We ran HSE06 hybrid DFT on CuLi4P3Ti (Imm2, orthorhombic) and found that its calculated band gap is 1.55 eV. When LiSbSr (Pnma, orthorhombic) is calculated with HSE06 hybrid DFT, the calculated band gap is 1.17 eV. When rock-salt SnS (Fm-3m) is calculated with HSE06 hybrid DFT, the calculated band gap is 0.00 eV. In experiments on SnS (phase not stated), the band gap is 1.1 eV (indirect, bulk). We ran HSE06 hybrid DFT on BaF6Li2Sr (Fm-3m, cubic) and found that its calculated band gap is 9.09 eV. We ran evGW0 on Li2CdBr4 (Pmn21) and found that its calculated band gap is 6.28 eV. We ran r2SCAN+rVV10 on P2Se6Sr2 (P21/c, monoclinic) and found that its calculated band gap is 2.57 eV. We ran rev-vdW-DF2 on 3R-tantalum disulfide (R3m, rhombohedral) and found that its calculated band gap is 0.00 eV. When BiCs2F6Tl (Fm-3m, cubic) is calculated with HSE06 hybrid DFT, the calculated band gap is 3.90 eV. When MgRh4ScTl2 (P4/mmm, tetragonal) is calculated with r2SCAN meta-GGA, the calculated band gap is 0.00 eV. We ran HSE06+D3 on H4K5NO6 (P1, triclinic) and found that its calculated band gap is 4.19 eV. When Ca3H2O4 (P63mc, hexagonal) is calculated with HSE06 hybrid DFT, the calculated band gap is 5.83 eV. When INO6Rb2 (Cm, monoclinic) is calculated with HSE06 hybrid DFT, the calculated band gap is 4.06 eV.